Simulation summary

reactant complex of the gas-phase oxidative addition Ru(cod)(CO)2 + SiH2Cl2 → Ru(SiH2Cl)(cod)Cl(CO)2, singlet; cod: 1,5-cyclooctadiene
functional: ωB97X-D3(BJ)
Si-Cl bond length (bond that breaks during the reaction): 2.06 Å
bond order (Mayer) of the Si–Cl bond broken on going from reactants to products: 1.02
r_Ru–Si (bond formed during the reaction): 3.19 Å
ruthenium-silicon bond order from Mayer analysis for the bond that the reaction forms: 0.11
r_Ru–Cl (bond formed during the reaction): 2.60 Å
ruthenium-chlorine bond order from Mayer analysis for the bond that the reaction forms: 0.33

transition structure for gas-phase silyl-group transfer between SnCl2 and Si2Cl6 to form Sn(SiCl3)Cl and SiCl4, singlet PES
functional: ωB97X-D3(BJ)
distance between the Si and Cl atoms of the bond being made: 2.10 Å
MBO(Si···Cl) for the bond being formed: 0.99

the gas-phase ligand exchange SiF4 + SiCl4 → SiClF3 + SiCl3F
functional: ωB97X-D3(BJ)
interatomic distance R(Si-Cl) of the newly created bond in the first product: 2.00 Å
Mayer bond order (MBO) of the newly formed Si–Cl bond in the first product: 1.28
q_Hirshfeld(Si) in product 1: 0.59 e
length of the new silicon–fluorine bond in the second reaction product: 1.58 Å
Mayer bond order of the new Si-F bond in the second product: 1.18
Hirshfeld (stockholder) charge on the second product's Si atom: 0.42 e